When orthorhombic Hf<sub>4</sub>TiAl<sub>3</sub> [Fmmm] ((001) in-plane biaxial strain of +1.5%) is calculated with CHGNet 0.3.0 (machine-learned potential), the energy relative to the unstrained cell is 2.838 meV/atom and the mean in-plane stress, positive in tension is 1.556 GPa.
We ran DFT-r2SCAN on tetragonal ordered Mg<sub>0.4</sub>Cd<sub>0.6</sub>S [I-4m2] (in the Mg<sub>2</sub>Cd<sub>3</sub>Se<sub>5</sub> lattice) and found that its elastic constant C33 is 48.32 GPa, its elastic constant C44 is 27.04 GPa, its Poisson's ratio (Hill average) is 0.237, its longitudinal speed of sound in a polycrystal is 4.248 km/s, its transverse speed of sound in a polycrystal is 2.493 km/s and its elastic Debye temperature is 271.6 K.